Re2C [P63/mmc]; r2SCAN+rVV10, corrected for spin-orbit coupling; heat of formation: -0.07 eV atom⁻¹
calcium fluoride phosphate [P63/m]; r2SCANh; heat of formation: -3.28 eV atom⁻¹; vs lab value: formation enthalpy -13744 kJ/mol for Ca10(PO4)6F2 (apatite, 298.15 K)